Computed values

Calculations on the gas-phase reaction Nb(NtBu)(NH2)3 → Nb(NtBu)(NH2)2 + NH2 with PBE0-D3(BJ) yield a reactant Nb-N distance to the leaving group of 1.997 angstrom, a sum of Wiberg-Mayer bond orders to the leaving ligand of 0.96, an inverse compliance constant of the breaking bond of 311 N/m, a q$_{Bader}$(leaving ligand) in the reactant of -0.56 e and a D$_{e}$ (frozen fragment geometries) of 425 kJ/mol.

Calculations on the gas-phase reaction NbO(NMe2)3 → NbO(NMe2)2 + NMe2 with PBE0-D3(BJ) yield a reactant Nb-N distance to the leaving group of 1.991 angstrom, a sum of Wiberg-Mayer bond orders to the leaving ligand of 0.93, an inverse compliance constant of the breaking bond of 322 N/m, a q$_{Bader}$(leaving ligand) in the reactant of -0.51 e and a D$_{e}$ (frozen fragment geometries) of 377 kJ/mol.

Calculations on the gas-phase reaction NbCl4(NiPr2) → NbCl4 + NiPr2 with PBE0-D3(BJ) yield a reactant Nb-N distance to the leaving group of 1.886 angstrom, a sum of Wiberg-Mayer bond orders to the leaving ligand of 1.30, an inverse compliance constant of the breaking bond of 426 N/m, a q$_{Bader}$(leaving ligand) in the reactant of -0.18 e and a D$_{e}$ (frozen fragment geometries) of 403 kJ/mol.